| crystal | symmetry | case | functional | remark | result | experiment |
|---|---|---|---|---|---|---|
| Cs2CaMgBi2 | P-4m2 | - | GGA-PBEsol | - | Debye characteristic temperature from elastic data 132.6 K | - |
| tetragonal rubidium tetrafluorozincate (Rb2ZnF4) | No. 139 | on the lattice of Rb2CdF4 | HSEsol | - | calculated minimum direct band gap 7.199 eV | - |
| cubic Ti3SnC | No. 221 | - | r²SCAN | - | average volume per atom 15.2 Å³/atom | - |
| tetragonal Mg9InGa2 | No. 123 | - | GGA-PBEsol | - | compression modulus 44 GPa | - |
| IrPtAl2 | P4/mmm | - | GGA-PBEsol | - | average volume per atom 13.8 Å³/atom | - |
| orthorhombic MoAl2 | No. 65 | - | HSE | - | average volume per atom 15.0 Å³/atom | - |
| B3Al2P4As | R3m | - | GGA-PBEsol | - | compression modulus 105 GPa | - |
| trigonal VTi2SiC4 | No. 156 | -1% uniaxial strain along [11-20] | vdW-DF-cx | - | DOS near EF (about ±0.2 eV) 0.346 states/eV per atom | - |
| orthorhombic SrYAgSSe2 | No. 63 | - | DFT-LDA | - | calculated band gap 1.36 eV | - |
| trigonal TiSnS4 | No. 156 | -3% biaxial strain in the (0001) plane | r2SCAN+rVV10 | - | calculated band gap 0.38 eV | - |
| orthorhombic TiNb2Mn | No. 71 | - | DFT-LDA | - | DOS near EF (about ±0.2 eV) 0.863 states/eV per atom; average Fermi velocity 3.851 10⁵ m/s | - |
| MgRuNi2C | P4/mmm | - | GGA-PBEsol | - | DOS near EF (about ±0.2 eV) 0.289 states/eV per atom; GH 107.4 GPa; aggregate Young's modulus Y (VRH) 275.4 GPa; elastic constant C11 364.3 GPa; elastic constant C12 119.9 GPa; elastic constant C13 108.6 GPa | - |
| tetragonal AgHg2AlTe4 | No. 121 | - | PET-OMat-S (machine-learned potential) | without LO-TO splitting | highest optical phonon frequency at Γ 284 cm-1 | - |
| tetragonal NaTl2NbSe4 | No. 121 | - | AM05 | - | enthalpy of formation -0.65 eV per atom | - |
| monoclinic HgSbOSe | No. 5 | - | GGA-PBEsol | doubtful | zero-frequency electronic refractive index (directional average) 3.591 | - |
| tetragonal Cu2InGaSe4 | No. 82 | +1% uniaxial strain along [110] | HSE | - | calculated band gap 1.07 eV | - |
| cubic VRhGe | No. 216 | - | DFT-LDA | - | frequency of the lowest Γ-point optical mode (negative values denote imaginary frequencies) 221.5 cm-1 | - |
| trigonal In2GaP3 | No. 156 | -1.5% biaxial strain in the (0001) plane | DD-RSH-CAM | - | calculated minimum direct band gap 1.366 eV | - |
| hexagonal strontium monotelluride (SrTe) | No. 194 | - | DFT-LDA | - | frequency of the lowest Γ-point optical mode (negative values denote imaginary frequencies) 83.90 cm-1 | - |
| orthorhombic Mg3Se2Te | No. 44 | - | GGA-PBEsol | - | static relative permittivity 7.6 | - |
| HfZrSe3Te | P3m1 | -1.5% uniaxial strain along [1-100] | rVV10 | - | frequency of the lowest Γ-point optical mode (negative values denote imaginary frequencies) 22.00 cm-1 | - |
| CuAu-ordered copper aluminium disulphide | - | - | r²SCAN | - | calculated band gap 1.99 eV | CuAlS2 (I-42d): band gap 3.45 eV |
| orthorhombic Ga6AlAsSb6 | No. 44 | +0.5% uniaxial strain along [100] | HSE | - | lattice parameter along the a axis 4.317 Å; lattice parameter b 30.09 Å; length of lattice vector c 6.059 Å; ρ_calc 5.278 g/cc; nearest-neighbor distance averaged over all atoms 2.606 Å; min. Al–1NN distance 2.542 Å | - |
| tetragonal InGe | No. 123 | - | HISS | - | frequency of the lowest Γ-point optical mode (negative values denote imaginary frequencies) 67.94 cm-1 | - |